DFT results

[r2SCAN+rVV10] pristine Ru(0001), tricarbonyl(trimethylenemethane)ruthenium adsorbed on a full inhibitor layer of HCOOH (bound by HCOOH → CHO2* + ½ H2; 7.6 per nm²), 1.57 nm² of surface per supercell (remark: not checked against measurements): adsorption energy for molecular (undissociated) adsorption, negative if favorable = -0.61 eV
[scalar-relativistic CCSD(T)] neutral Cl atom interacting with a neutral Mn atom in vacuum, lowest electronic state found, classical scattering, repulsive part of the potential, vs. center-of-mass energy (remark: not checked against measurements; less sure, as one determinant describes the pair poorly): σMT(E = 100 eV) = 3.10 Å², σMT(E = 300 eV) = 1.83 Å², σMT(E = 1000 eV) = 0.924 Å², σMT(E = 3000 eV) = 0.428 Å²